Simulation summary

Formula; Symmetry; System; Functional; Remark; E_vac − E_VBM [eV]
Ca2PbSnO6; P21/c; (010)-oriented surface, thickness t = 8.7 Å; r2SCAN+rVV10; -; 6.4
SrS3; P-421m; (100)-oriented surface, thickness t = 16.6 Å; LDA; -; 5.4
Ca2SnTe3; P-3m1; (10-10)-oriented surface, thickness t = 11.6 Å; r2SCAN+SOC; -; 3.7
Sb6Se2Te7; Cm; isolated sheet, N = 2 layers; HSE06+D3; doubtful; 4.9
BeCdSSe; P3m1; (11-20)-oriented surface, thickness t = 5.7 Å; PBEsol; -; 5.8
InGa2AlO6; C2/c; (110)-oriented surface, thickness t = 13.0 Å; r2SCAN+rVV10; -; 7.0
Mg2ZnS2Se; Cmc21; (100)-oriented surface, thickness t = 6.0 Å; r2SCAN+D4; -; 5.9
Sc4S5Se; C2/m; (010)-oriented surface, thickness t = 3.7 Å; r2SCAN; -; 6.3
In6HgTe4; P-1; (110)-oriented surface, thickness t = 4.0 Å; HSE12; doubtful: this k-mesh is coarse for a metal; 5.0
BaSrPBr; R3m; (11-20) surface, 4.5 Å film; HSE06; -; 3.6
Ga2BN3; Imm2; (100)-oriented surface, thickness t = 4.4 Å; PBEsol; -; 5.4
MgZn4Se4Te; Imm2; (100)-oriented surface, thickness t = 8.2 Å; LDA; -; 5.6
Hf2S3Se; Pm; isolated sheet, N = 2 layers; HSE06+D3; doubtful; 6.6
MnO2; I4/m; (110)-oriented surface, thickness t = 20.6 Å; HSE06; not the ground state; 8.5
ZnSiSb2; I-42d; (110) surface, 8.5 Å film; PBEsol; -; 4.6
Tl3OAt; P63/mmc; (11-20)-oriented surface, thickness t = 10.8 Å; r2SCAN+D4; -; 4.9
ScOBr; -; neutral Br vacancy in a sheet, 24-atom cell; HSE06; -; 4.5
Cs2WBr6; Fm-3m; (110)-oriented surface, thickness t = 11.2 Å; HSE06; -; 4.9
RbBaBr3; Pmmn; (100)-oriented surface, thickness t = 7.3 Å; LDA; -; 5.6
RaO; P63/mmc; (11-20) surface, 3.9 Å film; TASK; -; 1.6
K2SCl4Br2; I4/m; (101)-oriented surface, thickness t = 22.7 Å; r2SCAN; -; 6.4
Cs2CdGeTe4; I-42m; (100) surface, 13.5 Å film; HSE06; -; 5.6
AgCu2PSe4; I-42m; (100)-oriented surface, thickness t = 5.7 Å; HSE06; -; 5.9
GaAl4PAs4; Imm2; (010)-oriented surface, thickness t = 10.0 Å; PBEsol; -; 5.3
Bi4S5Se; C2/m; (010) surface, 4.0 Å film; PBEsol+D3; -; 5.3
KNO2; P21/c; (010) surface, 4.8 Å film; PBEsol; -; 5.2
CsKNa2Te2; P-3m1; (10-10) surface, 9.3 Å film; mBEEF; -; 4.2
MgPb4S2Se3; R3m; (11-20) surface, 6.2 Å film; r2SCAN; doubtful: the cells may differ in a second way, such as a distortion that only some of them made, so their differences needn't come from the stated change; 4.7
Na5HCl4; R-3m; (11-20)-oriented surface, thickness t = 5.8 Å; HSE06; -; 5.4
C3NH5Br; -; substitutional I impurity at the Br site in a sheet, x_I = 25%; r2SCAN; doubtful; 6.7
Ag2CdP2S6; C2/c; isolated sheet, N = 2 layers; HLE17; -; 7.7
Li2PbGeS3Se; Cm; (010)-oriented surface, thickness t = 13.8 Å; r2SCAN; -; 5.3